DFT results

Within HISS+SOC, As substituting for Sb in Ag3SbSe3 in R-3 (1 in 4) is found to have a computed largest energy gap near the Fermi level of 1.480 eV and a computed energy of the lowest unoccupied state relative to the highest occupied state of 1.480 eV.
Within GGA-PBEsol, Co4 Hf8 Sb3 Sn1 in Cm is found to have an enthalpy of formation of -0.49 eV per atom.
Ga-site Zn (Zn_Ga) in Ga2 Mg1 Zr1 in P4/mmm (1 in 16) was studied in HSE06 hybrid DFT, where its substitution energy equals 0.19 eV.
BaAg2Bi2 in P4/nmm was studied in HSE12s, where its mean density of states in a window of roughly ±0.2 eV centred on E_F equals 0.284 states/eV per atom.
A neutral vacant Ta site (Va_Ta) (site 2 of 2) in Se2 Ta2 Te4 W1 in P3m1 (36-atom cell, from the pure elements) was studied in r2SCAN+rVV10, where its formation energy equals 1.85 eV.
a (001)-oriented Bi1 S1 Te1 surface in C2/m (11.3 Å film) was studied in r2SCAN meta-GGA (remark: doubtful: it includes the strain energy of another functional's geometry), where its surface energy equals 0.18 J m-2.
Within LAK, a neutral Pb vacancy (site 1 of 2) in LiAlPb2O6 in R3 (40-atom cell, from the pure elements) (remark: doubtful: it includes the strain energy of another functional's geometry) is found to have a formation energy of 8.41 eV.
O4 Si1 Sr2 in P2_1/m was studied in r2SCAN+D3(BJ), where its computed E_g (direct) equals 5.215 eV.
SrMnRhGe2 in I-4m2 was studied in r2SCAN meta-GGA (remark: doubtful: it includes the strain energy of another functional's geometry), where its enthalpy of formation equals -0.62 eV per atom.
Within GGA-PBEsol, the (001) surface of RbSbO2 in C2/c (4.7 Å film) is found to have an electron affinity of 2.02 eV.
MgNb2Ir3 in P4/mmm was studied in r2SCAN meta-GGA, where its mean density of states in a window of roughly ±0.4 eV centred on E_F equals 0.704 states/eV per atom.
Within BEEF-vdW, Ir2 La1 Zr2 in I4/mmm (remark: doubtful: it includes the strain energy of another functional's geometry) is found to have an enthalpy of formation of -0.77 eV per atom.
Within GGA-PBEsol, As2 Au3 Ba6 Sb1 in Immm is found to have an enthalpy of formation of -0.94 eV per atom.
Si-site B (B_Si) (site 4 of 4) in C5 Si4 Ti1 in Cm (1 in 12) was studied in r2SCAN meta-GGA, where its substitution energy equals 2.94 eV.
a (110)-oriented Ge3 Sn1 surface in Pmm2 (10.6 Å film, hydrogen-capped) was studied in r2SCAN+SOC, where its electron affinity equals 3.58 eV.
Within r2SCAN meta-GGA, a (100)-oriented Ir1 Ru3 surface in Imm2 (4.1 Å film) is found to have a mean nearest-neighbour (NN) spacing of 2.466 angstrom, a film thickness (nucleus to nucleus) of 2.546 angstrom and a minimum nearest-neighbour distance of 2.426 angstrom.
A neutral vacant Mg site (Va_Mg) in C1 Mg1 Ru1 Sc2 in P4/mmm (30-atom cell) was studied in HISS, where its mean density of states in a window of roughly ±0.4 eV centred on E_F equals 0.249 states/eV per atom.
A neutral Zn-on-Si antisite defect (Zn_Si) in La1 Si1 Zn3 in I4mm (25-atom cell, from the pure elements) was studied in HSE06 hybrid DFT (remark: doubtful: it includes the strain energy of another functional's geometry), where its formation energy equals 0.73 eV.
Cl-site O (O_Cl) in cubic perovskite TlMnCl3 (1 in 18) was studied in r2SCAN+rVV10, where its total spin magnetic moment of the cell equals 1 μ_B and its highest spin moment of any atom equals 4.484 μ_B.
Mg1 Pt1 Sc1 in P-62m was studied in HSE06 hybrid DFT, where its mean density of states in a window of roughly ±0.2 eV centred on E_F equals 0.550 states/eV per atom.
Within HSE06 hybrid DFT, a (110)-oriented Ag2 Al2 Y1 surface in P4/nmm (8.5 Å film) is found to have an electron work function of 4.12 eV.
Ni5 Sn7 in I4mm was studied in DFT-LDA, where its mean density of states in a window of roughly ±0.4 eV centred on E_F equals 0.456 states/eV per atom.
Within r2SCAN meta-GGA, Au in Im-3m is found to have a lattice constant a of 3.279 angstrom, a calculated density of 18.55 g/cm3, a mean nearest-neighbour (NN) spacing of 2.840 angstrom and a minimum nearest-neighbour distance of 2.840 angstrom. In experiments on Au (Fm-3m), the density is 19 g/cm³ (298 K).
a (101)-oriented Mo2 Nb1 W3 surface in P4/mmm (12.0 Å film) was studied in rev-vdW-DF2, where its mean density of states in a window of roughly ±0.2 eV centred on E_F equals 0.676 states/eV per atom.